Simulation summary

S phase (MgCuAl2), (001)-oriented surface, 14.1 Å film / BLYP / work function Φ: 3.73 eV